DFT results

Crystal; Case; Theory; Remark; Result
1L-Al2O3 (α-In2Se3 type); relaxation started from the polar configuration with the tetrahedral metal site below the octahedral one; GGA-PBEsol; "not checked against measurements; another form is lower than the polar one"; "energy of the valence band top measured from the vacuum level above -8.702 eV; E_CBM − E_vac (top side) -6.254 eV"
TS for the homogeneous vapor-phase exchange of ligands that converts GeCl3CH3 and Al(CH3)3 into GeCl2(CH3)2 and Al(CH3)2Cl; reaction path with 2S+1 = 1; ωB97X-D3(BJ); -; "bond-breaking Ge···Cl distance 2.33 Å; Mayer bond index of the breaking Ge···Cl bond 0.62; bond-breaking Al···C distance 2.10 Å; Mayer bond index of the breaking Al···C bond 0.61; length of the forming Ge–C bond 2.32 Å; Mayer bond order of the incipient Ge···C bond 0.53"